Task: estimate the ωB97X-D3(BJ) result for the reactant complex of the gas-phase protolysis InCl3 + (CH3)3CNH2 → In((CH3)3CNH)Cl2 + HCl (singlet).
Answer: molar entropy at 298 K and 1 bar referenced to the isolated reactants -160.5 J/(mol K) and total Hirshfeld charge of the reactant 1 fragment -0.32 e